Calculated properties

Bi$_{2}$SbAs$_{5}$Te$_{6}$ (#6) by revTPSS (remark: doubtful: it includes the strain energy of another functional's geometry) → energy relative to the composition-weighted average of Bi$_{3}$As$_{5}$Te$_{6}$ and Sb$_{3}$As$_{5}$Te$_{6}$ in their Pm forms -1.738 meV atom⁻¹